DFT results

We ran ωB97M-V//r2SCAN+rVV10 on the reaction Al* + 3 F* + 3 H2O(g) → Al vacancy + Al(OH)3(g) + 3 HF(g) at a top Al atom (originally bonded to 5 F) on fivefold-coordinated site on the α-AlF3 (01-12) surface (surface unit cell of 1.92 nm²) (remark: r2SCAN+rVV10 missed its lab check on which materials etch) and found that its overall reaction energy per atom removed is 6.86 eV. We ran rev-vdW-DF2//r2SCAN+rVV10 on the reaction Hf* + 4 F* + 3 H2(g) → Hf vacancy + HfH3F(g) + 3 HF(g) at a top Hf atom (originally bonded to 6 F) on (-111)-oriented HfF4 surface (surface unit cell of 1.78 nm²) (remark: r2SCAN+rVV10 missed its lab check on which materials etch) and found that its overall reaction energy per atom removed is 9.17 eV. When the reaction Hf* + 4 F* + 3 Zn(C2H5)2(g) → Hf vacancy + HfF(C2H5)3(g) + 3 ZnF(C2H5)(g) at a top Hf atom (originally bonded to 6 F; already out on the surface, 6.3 Å from its lattice site) on fluorinated m-HfO2(-111) with 18.3 F/nm² (with surface reconstruction, 1.31 nm² surface cell) is calculated with RPBE//r2SCAN+rVV10 (remark: r2SCAN+rVV10 missed its lab check on which materials etch; the surface has many rebuilt forms, and lower ones may exist; the surface is metastable, as it has a lower form), the overall reaction energy per atom removed is 4.53 eV.